Computed values

ordered Cs$_{0.5}$Na$_{0.5}$ (Fd$\bar{3}$m)
functional: r2SCAN+rVV10
E$_f$: 0.02 eV atom⁻¹

LaRh (P63/mmc), (10-11) surface
functional: PBE
surface energy σ: 0.98 J m-2

Si: silicon with 1 C, 2 O and 2 H added, structure 9ace20
functional: our DFT code (PBEsol)
energy referenced to the starting point: -0.43 eV

Bi$_2$ScO$_4$Cl (P4/mmm)
functional: r2SCAN
E$_f$: -2.13 eV atom⁻¹

ScTiCu4 (P4/nmm)
functional: PBE
ρ: 6.61 g/cm^3
energy relative to the most stable decomposition products: 64 meV per atom
E$_{coh}$: 4.05 eV atom⁻¹
total DOS at the Fermi energy: 0.62 per eV per atom

GaN: the GaN(10−10) surface with 2 Cl and 1 H added, structure 1e4ebe
functional: our DFT code (PBEsol)
energy referenced to the starting point: 0.00 eV

30 nm Ge:Ga ([Ga] = 1×10²⁰ cm⁻³) on Ge:P ([P] = 1×10¹⁷ cm⁻³) after a 750 °C/0.3 s anneal
functional: r2SCAN solubilities by mass action, with pair-diffusion equations
N$_{active}$ at the surface: 10.0 10¹⁹ cm⁻³

ThTe$_2$ (P6$_3$/m)
functional: r2SCAN+rVV10
E$_f$: -1.39 eV atom⁻¹

NaSr$_8$N$_4$I$_5$ (P$\bar{3}$m1), substitutional tellurium on the iodine site
functional: r2SCAN+rVV10
room-temperature linewidth of the acceptor emission band: 0.34 eV

Rb$_2$SrHgF$_6$ (P2$_1$/c), element: F, temperature: 800, vacancies: 0
functional: PET-MAD, by classical dynamics
remark: an upper limit
log10 D*(F) at 800 K (value or upper limit, perfect crystal, universal-potential MD): -8.35 cm²/s
log10 of the F-ion conductivity (or its upper bound) at 800 K in the defect-free crystal from MD with a universal machine-learning potential: -3.20 S/cm

Lu$_2$HgS$_4$ (Pnma), (011) surface
functional: r2SCAN+rVV10
surface energy σ: 0.84 J m-2

Li2CO3 (P63/mcm)
functional: r2SCAN
E$_f$: -1.98 eV atom⁻¹
experimental value: Li2CO3 (C2/c): formation enthalpy = -1215.9 kJ/mol (298 K)

single Sn dopant in Y$_2$O$_3$ at a relative chemical potential Δμ(O) of −3 eV
functional: our DFT code (r2SCAN, Freysoldt)
adiabatic detrapping energy of the first captured electron: 1.04 eV
effective U: -0.560 eV
binding energy: 0.000 eV

HfNF (R-3m)
functional: HSE06
calculated E$_g$: 3.64 eV

USi3 (Pm-3m), (110) surface
functional: r2SCAN
workfunction: 4.12 eV

SiO2: α-quartz with 1 F, 2 Ge and 2 O added, and 2 Si removed, in charge state −1, structure f454bd
functional: our DFT code (PBEsol)
energy referenced to the starting point: -2.79 eV

NiBe$_2$ (I4/mmm)
functional: PBEsol
ρ: 5.05 g/cm^3
total DOS at the Fermi energy: 0.43 per eV per atom

ThSnF6 (P21)
functional: r2SCAN+rVV10
ρ: 6.89 g/cm^3
energy relative to the most stable decomposition products: -6 meV per atom
E$_{coh}$: 5.59 eV atom⁻¹

TiNiAl5 (P4/mmm), interstitial He
functional: r2SCAN
difference in total cell magnetic moment (with minus without one interstitial He atom): 0.00 μ_B

ZnTe grown at 1000 °C (anion share 0.31) with P at a doping level of 10^16.89 cm⁻³
functional: VASP (PBEsol)
remark: in holes, at the solubility limit
log10 doping limit (cm⁻³): 20.28

Pd4PtSnP (Pmm2), (112) surface
functional: RPBE
C adsorption energy (RPBE): 3.24 eV
*CH$_3$ adsorption energy ΔE from RPBE: 0.69 eV
RPBE-calculated ΔE$_{ads}$(C) − ΔE$_{ads}$(CH$_3$): 2.55 eV

PrIr3B2 (P6/mmm), interstitial H
functional: r2SCAN
remark: 4f moments left out
E$_{bind}$ (single H interstitial): -0.77 eV
partial atomic volume of a single added H atom: 5.1 Å3
difference in total cell magnetic moment (with minus without one interstitial H atom): 0.00 μ_B

KLaBe$_4$N$_4$ (P4/nbm)
functional: r2SCAN+rVV10
E$_f$: -1.21 eV atom⁻¹

Ti$_2$MoPb$_2$ (P4/mmm)
functional: r2SCAN
E$_f$: -0.08 eV atom⁻¹

Li3AgTe2 (Pn-3m)
functional: r2SCAN
calculated E$_g$: 1.38 eV

La$_2$O$_2$Te (P$\bar{3}$m1)
functional: r2SCAN
E$_f$: -3.20 eV atom⁻¹

Lu3Zr4Pd8 (I4mm)
functional: r2SCAN
atomic volume: 18.9 Å³/atom

Rb$_2$NbVO$_6$ (Pmc2$_1$)
functional: HSE06
calculated direct band gap: 4.92 eV

GdPtPb (P-62m), (10-10) surface
functional: PET-MAD, on a structure that it relaxed and DFT didn't
ΔE$_{ads}$ of C* (MLFF energy, MLFF-optimised geometry): 2.89 eV
MLIP adsorption energy of CH$_3$ (MLIP-relaxed structure): -0.15 eV
carbon adsorption energy minus CH$_3$ adsorption energy, relaxed and evaluated with a machine-learning interatomic potential: 3.05 eV

Sr$_2$Pd$_6$Sb (C2/m), (001) surface, alternative slab cut
functional: r2SCAN
surface energy σ: 0.99 J m-2

TiN on 2.1 nm HfO2 and 0.5 nm SiO2, oxygen plane with 2 N and 1 vacant, contact plane with 4 Hf
functional: PBE
ideal work of adhesion: 4.94 J m-2

Pt/GaAs(110) interface with an interlayer of H
functional: our DFT code (LDA)
energy barrier for electrons: 1.02 eV
ideal work of adhesion: 3.24 J m-2
Schottky pinning parameter S: -0.10